Calculated properties

Crystal; Space group; Case; Method; Remark; Result
*Al(CH3)2Cl2 + *ScCl2 → *Al(CH3)Cl2 + *Sc(CH3)Cl2 on the mixed Al/Sc-terminated Al3Sc(111) surface; -; -; r²SCAN+rVV10//rev-vdW-DF2; this method puts whole depositions too far uphill; ΔE_rxn (species adsorbed separately) -0.42 eV
a-In–Ga–Zn–O with cation ratio In:Ga:Zn = 1:1:4; -; O atom (bonded to 2 In and 2 Zn at 1.95 to 2.40 Å), melt-quench model no. 3, without defects; HSE06 on r²SCAN geometries; "such values missed their lab check; a learned potential made the glass"; ¹⁷O C_Q -3.40 MHz
sinoite (Si2N2O); -; missing Si atom, spin-polarized, total moment 1 μB at charge state -3 and 0 μB at charge state -4; HISS; "an unsure charge correction; such values missed their lab check"; "vertical emission energy for radiative capture of an electron by the defect in charge state -3 1.27 eV; vertical photoionization energy for electron emission from charge state -4 3.44 eV; vertical emission energy for radiative capture of a hole by the defect in charge state -4 3.99 eV; vertical optical transition energy for hole ionization at q = -3 6.16 eV"
pristine Ru(0001) against a methylated amorphous SiO2 model of SiOCH bearing 2.8 Si-CH3 and 1.4 OH groups per nm²; -; "initial uptake of (2,4-dimethylpentadienyl)(ethylcyclopentadienyl)ruthenium after the inhibitor 3-hexyne (100 Pa; a full layer wherever it stays), 10 Pa precursor partial pressure"; transition-state theory on r²SCAN+rVV10 (no better than guessing on published processes); "this method missed its lab check on sticking probabilities; first steps on ideal surfaces, not a film's selectivity; one patch of a glass that a learned potential made; the slab may have a lower form; this approach missed its lab check on selectivity; uptake on Ru(0001) is rough; uptake on SiOCH may be too low"; "log10 of the ratio of the uptake rate on Ru(0001) to that on SiOCH at 250 °C -7.2; log10 of the ratio of the uptake rate on Ru(0001) to that on SiOCH at 350 °C -6.6"
clean (0001) surface of ruthenium; -; reaction TiI4 → TiI3* + I*, 1.01 nm² supercell, gas pressure 10 Pa; transition-state theory on rev-vdW-DF2//r²SCAN+rVV10; "this method missed its lab check on sticking probabilities; a lower path may exist"; log10 of the fraction of impinging molecules that react at 250 °C 0.0
amorphous Si3N4 with 4.3 NH2 and 4.3 NH per nm²; -; "H2O adsorbed on a full inhibitor layer of benzenethiol (bound by PhSH + NH2* → C6H5S* + NH3; 3.4 per nm²), 1.16 nm² cell"; rev-vdW-DF2//r²SCAN+rVV10; "r2SCAN+rVV10 missed its lab check on layers' densities and losses; one patch of a glass that a learned potential made; the slab has a lower form"; adsorption energy for molecular (undissociated) adsorption, negative if favourable -0.29 eV
the gas-phase reaction Al(CH3CH(CH2)CH3)2(N(CH3)2) → Al(CH3CH(CH2)CH3)(CH3CHCH2)(N(CH3)2) + CH3; -; -; a collision-limit estimate on CCSD(T)//PBE0-D3(BJ) with Lindemann falloff; not checked against measurements; log10 of the upper-bound first-order rate constant (s⁻¹) at 300 °C under 100 Pa of N2 -11.4
pristine cobalt (0001) substrate; -; "surface Co atom (bonded to 9 Co, and to F of the adsorbate; level with the adsorbate-free surface's top heavy atom; one of 6 alike) beside reacted NF3 (split into N (on Co) and 3 × F (on Co)), adsorption density 1.19 nm⁻²"; r²SCAN on r²SCAN+rVV10 geometries; other products may be lower; "Bader atomic charge q(Co) in the electronic ground state 0.20 e; Bader charge of Co with the core hole (hole charge included) 0.06 e; ground-state local spin moment of Co 1.96 Bohr magnetons; μ_spin(Co) with the core hole 0.61 Bohr magnetons; spread of the Co 2p3/2 initial-state shifts across like atoms (highest minus lowest) 0.05 eV"
reactant complex of the gas-phase reaction MoH2Cp2 + Si(OH)4 → MoH2(OSi(OH)3)Cp + CpH; -; "singlet; second reactant: a molecular model of a silanol, in a model with no Si-H; surface modeled: silica"; ωB97X-D3(BJ); -; "Mo–C distance (bond broken in the reaction) 2.23 Å; MBO(Mo–C) for the bond broken during the reaction 2.46; H–O distance (bond broken in the reaction) 0.98 Å; MBO(H–O) for the bond broken during the reaction 0.87; Mo-O internuclear distance for the bond formed in going from reactants to products 3.69 Å; MBO of the Mo–O bond that forms in the reaction 0.00"
VSi2; #180; bound H–vacancy pair, with the vacancy on the Si site,; r²SCAN+rVV10 on rescaled r²SCAN geometries; not checked against measurements; "common logarithm of the vacancy content per matrix atom that puts half of the H in H–vacancy complexes at 100 °C -15.3; common logarithm of the vacancy content per matrix atom that puts half of the H in H–vacancy complexes at 400 °C -8.8; common logarithm of the vacancy content per matrix atom that puts half of the H in H–vacancy complexes at 800 °C -5.8"
a-SiO2 slab with 4.1 surface OH per nm²; -; "MoO2Cl2 adsorbed on a full inhibitor layer of butylphosphonic acid (bound by BuPO3H2 + OH* → PC4H10O3* + H2O; 3.4 per nm²), 1.45 nm² periodic slab model"; transition-state theory on r²SCAN+rVV10; "not checked against measurements; one patch of a glass that a learned potential made; the slab has a lower form; with estimated vibrations"; "Arrhenius Ea for molecular desorption at 400 °C 0.80 eV; log10 of the prefactor of molecular desorption in s⁻¹ at 400 °C 17.3; log10 of the rate coefficient for molecular desorption in s⁻¹ at 250 °C 9.6; log10 of the rate coefficient for molecular desorption in s⁻¹ at 400 °C 11.3; log10 of the rate coefficient for molecular desorption in s⁻¹ at 550 °C 12.4"
H at the Σ3 (111)[1-10] symmetric tilt grain boundary in fcc Rh; -; one solute atom per 0.75 nm²; r²SCAN; "not checked against measurements; the host has moments that may be an artifact"; solute segregation energy at the fracture surface, lowest-energy site of both surfaces, relative to an interstitial site in bulk Rh (negative means attraction to the surface) -0.87 eV